Simulation summary

compound, symmetry, case, method, remark, result
tetragonal Co2ErSi2, "I4/mmm, No. 139", -, PBEsol, doubtful, density of states within about 0.4 eV of the Fermi energy 1.372 states/eV per atom
rhombohedral GeBi2S4, "R-3m, No. 166", "nanosheet, thickness of 2 layers", optB86b-vdW, -, ionization energy 6.12 eV
(11-20) hexagonal CuPdSr2As2 surface, "P-6m2, No. 187", 8.4 Å slab, r2SCAN, -, vacuum work function 3.70 eV
YTlSeTe, R3m, "Zr substituting for Y, 1 in 7", r2SCAN, -, a 4.258 Å; c 24.34 Å; mean dopant-site bond length (CN = 6) 2.887 Å; volumetric strain based on volume per atom -1.467 %
delta-tungsten mononitride, "P-6m2, No. 187", -, r²SCAN+rVV10+SOC, -, density of states within about 0.4 eV of the Fermi energy 0.514 states/eV per atom
(010) orthorhombic WVTaSi6 surface, "Fmm2, No. 42", 15.8 Å slab, WC, -, density of states within about 0.2 eV of the Fermi energy 0.457 states/eV per atom
ScSbSe, -, "thin film exposing the (110) face, ~11 Å thick, indexed on the ordered crystal's axes", PBEsol, -, a 5.356 Å; unit cell dimension b 9.700 Å; mean nearest-neighbour distance 2.703 Å; thickness t measured between outermost atomic centres 8.202 Å
SrCuP, P-6m2, "(11-20) surface, 6.1 Å film", r2SCAN, -, mean nearest-neighbour distance 2.486 Å; height difference between the highest and lowest nuclei in the film 4.268 Å; minimum interatomic distance 2.229 Å
RuNi3Si4, R3, -, HSE12s, -, density of states within about 0.4 eV of the Fermi energy 0.220 states/eV per atom
TeS, P1, "Br substituting for S (site 1 of 3), 3.7% Br", r²SCAN+D3(BJ), -, a 4.268 Å; unit cell dimension b 4.471 Å; c 10.29 Å; mean dopant-site bond length (CN = 2) 2.979 Å; volumetric strain based on volume per atom 1.779 %
triclinic HgCs, "P-1, No. 2", -, PBEsol, -, mean atomic volume 45.8 Å^3/atom
Zn4SSeTe2, R3m, "Sb substituting for Zn (next to 3 S and 1 Te), 1 in 16", PBEsol, -, substitutional energy 2.26 eV